Computed values

## trigonal ordered HfS₀.₆SeTe₀.₄ (space group P3m1), phosphorus dopant on a selenium site (site 2 of 5), sublattice concentration 1/15
PET-OMat-S (machine-learned potential) results
remark: doubtful: it includes the strain energy of another functional's geometry
energy of substitution: 1.27 eV